Calculated properties

clean AlSb(110), neutral Ga atom on Al's site, 1.61 nm² cell
functional: rev-vdW-DF2//r2SCAN+rVV10
remark: r2SCAN+rVV10 missed its lab check
surface segregation energy referenced to layer 6, negative if favored: -0.19 eV
segregation energy from the sixth atomic layer to the second atomic layer, negative if favourable: 0.01 eV
ΔE_seg from layer 6 to layer 3, negative when the atom prefers layer 3: -0.01 eV
fourth-layer segregation energy, referenced to the sixth layer, negative if favourable: 0.00 eV

clean (110) face of GaAs, neutral Be atom on Ga's site, in-plane supercell area 1.35 nm²
functional: rev-vdW-DF2//r2SCAN+rVV10
remark: r2SCAN+rVV10 missed its lab check
surface segregation energy referenced to layer 6, negative if favored: 0.43 eV
segregation energy from the sixth atomic layer to the second atomic layer, negative if favourable: 0.17 eV
ΔE_seg from layer 6 to layer 3, negative when the atom prefers layer 3: 0.03 eV
fourth-layer segregation energy, referenced to the sixth layer, negative if favourable: 0.00 eV

clean (110) face of GaSb, neutral Si atom on Ga's site, in-plane supercell area 1.58 nm²
functional: RPBE//r2SCAN+rVV10
remark: r2SCAN+rVV10 missed its lab check
surface segregation energy referenced to layer 6, negative if favored: -0.33 eV
segregation energy from the sixth atomic layer to the second atomic layer, negative if favourable: -0.06 eV
ΔE_seg from layer 6 to layer 3, negative when the atom prefers layer 3: -0.12 eV
fourth-layer segregation energy, referenced to the sixth layer, negative if favourable: 0.09 eV

clean (110) face of InP, neutral Ga atom on In's site, in-plane supercell area 1.47 nm²
functional: HSE06-D3(BJ)//r2SCAN+rVV10
remark: r2SCAN+rVV10 missed its lab check
surface segregation energy referenced to layer 6, negative if favored: 0.02 eV
segregation energy from the sixth atomic layer to the second atomic layer, negative if favourable: -0.03 eV
ΔE_seg from layer 6 to layer 3, negative when the atom prefers layer 3: -0.01 eV
fourth-layer segregation energy, referenced to the sixth layer, negative if favourable: -0.01 eV

clean InAs(110), neutral Si atom on In's site, 1.57 nm² cell
functional: HSE06-D3(BJ)//r2SCAN+rVV10
remark: r2SCAN+rVV10 missed its lab check; its electronic state is in doubt; may include the trapping of the dopant's carrier
surface segregation energy referenced to layer 6, negative if favored: -0.64 eV
segregation energy from the sixth atomic layer to the second atomic layer, negative if favourable: -0.39 eV
ΔE_seg from layer 6 to layer 3, negative when the atom prefers layer 3: -0.18 eV
fourth-layer segregation energy, referenced to the sixth layer, negative if favourable: -0.04 eV

Cl-covered Ge(110), neutral In atom on Ge's site, 1.36 nm² cell
functional: HSE06-D3(BJ)//r2SCAN+rVV10
remark: r2SCAN+rVV10 missed its lab check; includes the strain of a crowded layer; its electronic state is in doubt
surface segregation energy referenced to layer 6, negative if favored: -0.30 eV

chlorine-passivated germanium (110) surface, neutral S atom on Ge's site, in-plane supercell area 1.36 nm²
functional: r2SCAN+rVV10
remark: this method missed its lab check; includes the strain of a crowded layer
surface segregation energy referenced to layer 6, negative if favored: -0.67 eV
ΔE_seg from layer 6 to layer 3, negative when the atom prefers layer 3: -0.40 eV
segregation energy from layer 6 to the outermost layer, with the receiving site's Cl lost to the gas phase as ½ Cl2 (negative values favour segregation): -0.30 eV